Simulation summary

V substituting for Ti in TiSnSe4 (P3m1) (1 in 4) was studied in DFT (PBE) (remark: doubtful: the moment doesn't fit the electron count, so bands are partly filled on this k-mesh), where its total spin magnetic moment of the cell equals 1.159 Bohr magnetons and its highest spin magnetic moment among all atomic sites equals 1.750 Bohr magnetons. Within LAK, the (010) surface of InAlN2 (Pna21) (10.0 Å film) is found to have an electron affinity (EA) of 3.95 eV.